formula  space group  system  experiment  theory  remark  result
wurtzite gallium(III) arsenide  -  -  GaAs (F-43m): Young's modulus = 117 GPa, Poisson's ratio = 0.24, Knoop hardness = 731 kgf/mm² (298 K); GaAs (phase not stated): shear modulus = 46.6 GPa (isotropic average)  DFT-LDA  -  Hill shear modulus 43.67 GPa; isotropic Young's modulus in the Voigt–Reuss–Hill (VRH) scheme 109.9 GPa; energy difference ΔE with respect to the zincblende phase 12.18 meV per atom; Poisson's ratio (Hill) 0.258; Vickers hardness HV from an empirical formula 6.594 GPa
ZnSnPAs  Pmm2, No. 25  -  -  PET-OMat-S (machine-learned potential)  -  Hill shear modulus 34.29 GPa; isotropic Young's modulus in the Voigt–Reuss–Hill (VRH) scheme 86.06 GPa; Poisson's ratio (Hill) 0.255; polycrystalline longitudinal sound velocity 4.627 km/s; transverse elastic wave velocity in the polycrystal 2.653 km/s; Debye temperature ΘD from the average sound velocity 301.2 K
PbCuO2  P4/mmm  -  -  MACE-MPA-0 (machine-learned potential)  -  Hill shear modulus 37.17 GPa; isotropic Young's modulus in the Voigt–Reuss–Hill (VRH) scheme 99.58 GPa; single-crystal elastic constant C11 189.9 GPa; single-crystal elastic constant C12 103.8 GPa; single-crystal elastic constant C13 62.86 GPa; single-crystal elastic constant C33 127.7 GPa
cinnabar CdTe  P3221  on the lattice of HgTe  unstrained CdTe (F-43m): shear modulus = 13.9 GPa (polycrystal), Young's modulus = 36.5 GPa  r2SCAN meta-GGA  doubtful  Hill shear modulus 17.48 GPa; isotropic Young's modulus in the Voigt–Reuss–Hill (VRH) scheme 45.53 GPa; single-crystal elastic constant C11 58.10 GPa; single-crystal elastic constant C12 22.97 GPa; single-crystal elastic constant C13 30.05 GPa; single-crystal elastic constant C33 64.82 GPa
RuGe  Pm-3m  -  -  r2SCAN meta-GGA  -  Hill shear modulus 73.29 GPa; isotropic Young's modulus in the Voigt–Reuss–Hill (VRH) scheme 199.2 GPa; single-crystal elastic constant C11 435.3 GPa; single-crystal elastic constant C12 135.4 GPa; single-crystal elastic constant C44 43.36 GPa; Poisson's ratio (Hill) 0.359
monteponite (cadmium(II) oxide)  -  -  -  r2SCAN meta-GGA  -  Hill shear modulus 52.22 GPa; isotropic Young's modulus in the Voigt–Reuss–Hill (VRH) scheme 140.3 GPa; single-crystal elastic constant C11 221.7 GPa; single-crystal elastic constant C12 113.8 GPa; single-crystal elastic constant C44 51.07 GPa; Poisson's ratio (Hill) 0.344
In2PSb  P-4m2, No. 115  -  -  DFT (PBE)  doubtful  Hill shear modulus 22.10 GPa; isotropic Young's modulus in the Voigt–Reuss–Hill (VRH) scheme 57.08 GPa; single-crystal elastic constant C11 76.84 GPa; single-crystal elastic constant C12 25.38 GPa; single-crystal elastic constant C13 34.69 GPa; single-crystal elastic constant C33 68.06 GPa
BaSrNb2O6  Fm-3m, No. 225  -  -  MACE-MPA-0 (machine-learned potential)  -  Hill shear modulus 72.62 GPa; isotropic Young's modulus in the Voigt–Reuss–Hill (VRH) scheme 189.6 GPa; single-crystal elastic constant C11 308.6 GPa; single-crystal elastic constant C12 89.49 GPa; single-crystal elastic constant C44 54.83 GPa
V4MoN5  R-3m  -  -  GFN1-xTB (tight binding)  doubtful: it relaxed to a cell whose proportions differ from the given one's by over 8%  Hill shear modulus 33.71 GPa; isotropic Young's modulus in the Voigt–Reuss–Hill (VRH) scheme 95.21 GPa; single-crystal elastic constant C11 242.0 GPa; single-crystal elastic constant C12 222.0 GPa; single-crystal elastic constant C13 108.9 GPa; single-crystal elastic constant C33 276.7 GPa
Sc4InN5  C2/m, No. 12  -  -  PET-MAD-S 1.6 (machine-learned potential)  -  Hill shear modulus 140.0 GPa; isotropic Young's modulus in the Voigt–Reuss–Hill (VRH) scheme 336.9 GPa; Poisson's ratio (Hill) 0.203; polycrystalline longitudinal sound velocity 8.473 km/s; transverse elastic wave velocity in the polycrystal 5.170 km/s; Debye temperature ΘD from the average sound velocity 751.7 K
cubic perovskite SrNbO3  -  -  -  DFT (PBE)  -  Hill shear modulus 88.25 GPa; isotropic Young's modulus in the Voigt–Reuss–Hill (VRH) scheme 227.0 GPa; single-crystal elastic constant C11 356.2 GPa; single-crystal elastic constant C12 86.89 GPa; single-crystal elastic constant C44 66.09 GPa; Poisson's ratio (Hill) 0.286
InPt  Pm-3m, No. 221  at the lattice parameters of InRh  -  PET-OMat-S (machine-learned potential)  -  Hill shear modulus 37.56 GPa; isotropic Young's modulus in the Voigt–Reuss–Hill (VRH) scheme 105.8 GPa; single-crystal elastic constant C11 214.8 GPa; single-crystal elastic constant C12 183.5 GPa; single-crystal elastic constant C44 66.57 GPa; Poisson's ratio (Hill) 0.409
NbV2WSi8  Pmmm, No. 47  -  -  PET-OMat-S (machine-learned potential)  -  Hill shear modulus 128.1 GPa; isotropic Young's modulus in the Voigt–Reuss–Hill (VRH) scheme 308.7 GPa; Poisson's ratio (Hill) 0.205; polycrystalline longitudinal sound velocity 7.497 km/s; transverse elastic wave velocity in the polycrystal 4.564 km/s; Debye temperature ΘD from the average sound velocity 629.2 K
InAl5As6  Pmm2, No. 25  -  -  SevenNet-0 (machine-learned potential)  -  Hill shear modulus 29.46 GPa; isotropic Young's modulus in the Voigt–Reuss–Hill (VRH) scheme 76.28 GPa; Poisson's ratio (Hill) 0.295; Vickers hardness HV from an empirical formula 4.448 GPa; polycrystalline longitudinal sound velocity 5.053 km/s; transverse elastic wave velocity in the polycrystal 2.726 km/s
Ti7NiSi8  Cm, No. 8  -  -  MACE-MPA-0 (machine-learned potential)  -  Hill shear modulus 64.12 GPa; isotropic Young's modulus in the Voigt–Reuss–Hill (VRH) scheme 166.7 GPa
TaCoNiAl  P4mm, No. 99  -  -  PET-OMat-S (machine-learned potential)  -  Hill shear modulus 83.98 GPa; isotropic Young's modulus in the Voigt–Reuss–Hill (VRH) scheme 219.1 GPa; single-crystal elastic constant C11 275.0 GPa; single-crystal elastic constant C12 146.6 GPa; single-crystal elastic constant C13 144.2 GPa; single-crystal elastic constant C33 264.1 GPa